DFT results

[r2SCAN+rVV10//rev-vdW-DF2] reaction AlH3(N(CH3)3)* → AlH3* + N(CH3)3* on Al-terminated RuAl(100) precovered with 14.9 Al per nm², slab area 1.07 × 10⁻¹⁴ cm² per cell (remark: the same calculation in rev-vdW-DF2 missed its lab check on clean surfaces' barriers; a bond is so stretched that an adsorbate may be little more than its pieces; an adsorbed state may be short-lived; the barrier may be far too high, as the path may not begin at the reactant's lowest pose; the layer is metastable; only an estimate, as no saddle converged): Ea from the adsorbed reactant = 0.69 eV
[optB88-vdW//rev-vdW-DF2] formation of 2 CCC* from open-chain C6* on NiSi₂(111) with Si termination, chain-C6: a chain of bare carbon atoms (remark: the same calculation in rev-vdW-DF2 missed its lab check; the surface itself rearranges; a much lower path may exist): Ea from the adsorbed reactant = 2.54 eV
[RPBE//rev-vdW-DF2] the reaction Ru(MeCp)2* → Ru(cyclo[C(CH2)CHCHCHCH])(MeCp)* + H* on Ru(0001) (remark: the reactant is unbound in this method, so this means little): Ea from the adsorbed reactant = 0.70 eV
[optB88-vdW//rev-vdW-DF2] decomposition of surface-bound CH₃CHCH₂ to surface-bound CH₃CCH₂ and hydrogen adatom on Mo(110) (remark: the same calculation in rev-vdW-DF2 missed its lab check): Ea from the adsorbed reactant = 0.47 eV, transition-state energy relative to the gas-phase reactant = -1.16 eV
[r2SCAN+rVV10//rev-vdW-DF2] *SiHN(C(CH₃)(NCH₃))(CH₃) → *Me-amd + *SiH over Cu(111), Me-amd: N,N'-dimethylacetamidinate (remark: the same calculation in rev-vdW-DF2 missed its lab check): Ea from the adsorbed reactant = 0.40 eV
[rev-vdW-DF2] the reaction Ir(C2H5)F5* → IrF5* + C2H5* on Ir(111) (remark: this method missed its lab check; only an estimate, as no saddle converged): Ea from the adsorbed reactant = 1.49 eV
[r2SCAN+rVV10//rev-vdW-DF2] surface dissociation step CH₃CO* + * → CH₃C* + O* on Co/Si-terminated CoSi₂(110) (remark: the same calculation in rev-vdW-DF2 missed its lab check): Ea from the adsorbed reactant = 0.64 eV
[optB88-vdW//rev-vdW-DF2] reaction Ti(CH3)(Cp)* → Ti(CH3)* + (Cp)* on Si-terminated C49-TiSi2(021) (axes a < c < b) (remark: the same calculation in rev-vdW-DF2 missed its lab check; a much lower path may exist; DFT didn't follow the whole path): Ea from the adsorbed reactant = 1.61 eV
[rev-vdW-DF2] cleavage of hydrogen from surface-bound SiHCl₂, with SiCl₂ and H both staying adsorbed, on tetragonal MoSi₂(112) terminated by silicon (remark: this method missed its lab check): Ea from the adsorbed reactant = 0.60 eV
[rev-vdW-DF2] surface dissociation step Ir(C₂H₅)(CO)₃* + * → Ir(C₂H₄)(CO)₃* + H* on Al/Ir-terminated IrAl(110) (remark: this method missed its lab check): Ea from the adsorbed reactant = 0.84 eV
[RPBE//rev-vdW-DF2] reaction WH2(cyclo[CCHCHCHCH])(Cp)* → WH2(Cp)* + cyclo[CCHCHCHCH]* on W(110): Ea from the adsorbed reactant = 0.99 eV
[rev-vdW-DF2] the reaction WO(OH)Cl2* → WOCl2* + OH* on Si-terminated tetragonal WSi2(112) (remark: this method missed its lab check; the surface itself rearranges): Ea from the adsorbed reactant = 0.10 eV